Simulation summary

low-density a-InGaZnO4 (ρ = 5.24 g/cm³), O atom (bonded to 1 In and 3 Zn; 3.56 Å from the defect) at an O vacancy (charge +2; the missing O was bonded to 1 In, 1 Ga and 1 Zn; nearest metals In at 2.3 Å, Zn at 2.4 Å, Ga at 2.8 Å, In at 3.1 Å and Ga at 3.4 Å) by r2SCAN meta-GGA (remark: such values missed their lab check; a learned potential made the glass) => electric quadrupole coupling constant C_Q of the O-17 nucleus 3.44 MHz, asymmetry parameter of the nuclear quadrupole interaction 0.29